With r2SCAN meta-GGA, we obtain for an N vacancy with added S near the interface of Al2O3 on GaN(0001) (1.5 Å into the GaN from interface 1, the Ga face, (0001), of GaN against Al2O3) (remark: one site in one model; the defect moves or rebonds away from this site; includes a wider rearrangement of the stack; not checked against measurements) a binding energy (positive if bound) relative to a free S atom (charge +1 before and after) of 4.36 eV, a binding energy (positive if bound) relative to a free S atom (Fermi level at mid-gap of GaN) of 4.36 eV and a binding energy (positive if bound) relative to a free S atom (Fermi level at the CBM of GaN) of 4.36 eV.
With HISS, we obtain for a Si dangling bond (backed by two O and one Si) with added S near the interface of SiO2 on Si(001) (model 2) (0.9 Å into the amorphous SiO2 from interface 1) (remark: one site in one model; a nearby site is lower; a lower state of another sort isn't counted; the site was built around H, so may be tight; a lower structure may be missing; the passivant also bonds to other atoms; includes a wider rearrangement of the stack; its rebonding leaves an atom further out short of a bond; not checked against measurements) a binding energy (positive if bound) relative to a free S atom (charge 0 before and after) of 3.82 eV.
Calculations on missing O atom with S added, near the boundary of amorphous HfO<sub>2</sub> on amorphous In<sub>2</sub>O<sub>3</sub> (2.4 Å into the amorphous In2O3 from interface 1) with r2SCAN meta-GGA (remark: one site in one model; a lower structure may be missing; the passivant doesn't stay bonded at the defect; a nearby site is lower; a lower state of another sort isn't counted; includes a wider rearrangement of the stack; not checked against measurements) yield a binding energy (positive if bound) relative to a free S atom (Fermi level at the VBM of amorphous In2O3) of 7.21 eV, a binding energy (positive if bound) relative to a free S atom (Fermi level at mid-gap of amorphous In2O3) of 4.96 eV and a binding energy (positive if bound) relative to a free S atom (Fermi level at the CBM of amorphous In2O3) of 2.71 eV.
Calculations on an As vacancy with added S near the interface of Al2O3 on cation-terminated In0.5Ga0.5As(001) (2.0 Å into the In0.5Ga0.5As from interface 1, the upper cation-terminated (001) face of In0.5Ga0.5As against Al2O3) with HSE06 hybrid DFT (remark: one site in one model; includes a wider rearrangement of the stack; not checked against measurements) yield a binding energy (positive if bound) relative to a free S atom (charge +1 before and after) of 5.08 eV, a binding energy (positive if bound) relative to a free S atom (charge 0 before and after) of 4.38 eV, a binding energy (positive if bound) relative to a free S atom (charge -1 before and after) of 3.74 eV, a binding energy (positive if bound) relative to a free S atom (Fermi level at the VBM of In0.5Ga0.5As) of 5.08 eV, a binding energy (positive if bound) relative to a free S atom (Fermi level at mid-gap of In0.5Ga0.5As) of 5.08 eV and a binding energy (positive if bound) relative to a free S atom (Fermi level at the CBM of In0.5Ga0.5As) of 5.08 eV.
Calculations on near-interface Si dangling bond (back-bonds: 2 Si, 1 O) + S, HfO<sub>2</sub>/SiO<sub>2</sub>/Si(001) (0.6 Å into the Si from interface 1, the upper (001) face of Si against SiO2) with r2SCAN meta-GGA (remark: one site in one model; the site was built around H, so may be tight; a lower structure may be missing; not checked against measurements) yield a binding energy (positive if bound) relative to a free S atom (charge -1 before and after) of 4.57 eV, a binding energy (positive if bound) relative to a free S atom (Fermi level at mid-gap of Si) of 3.88 eV and a binding energy (positive if bound) relative to a free S atom (Fermi level at the CBM of Si) of 4.26 eV.